Simulation summary

- α-cristobalite SiO2(101) with 4.9 single silanols per nm², reaction O-Ga(NMe2)2* + NH3 → O-Ga(NH2)(NMe2)* + HNMe2 (co-reactant's ligand exchange; following O-H* + Ga(NMe2)3 → O-Ga(NMe2)2* + HNMe2; the grafted Ga is bonded to one O and one OH of the surface), 1.63 nm² cell: HSE06-D3(BJ)//r2SCAN+rVV10 calculated initial band gap E_g of the thin slab with its surface states 5.30 eV, E_HOMO (slab, vs. vacuum, before reaction) -6.24 eV, position of the initial slab's lowest empty electronic state relative to E_vac -0.94 eV, calculated thin-slab band gap including surface states after the reaction and removal of any gaseous product 4.90 eV, vacuum-referenced highest occupied level of the reacted slab once any volatile product has desorbed -6.13 eV, vacuum-aligned lowest empty level of the slab after reaction and purge of any gaseous product -1.22 eV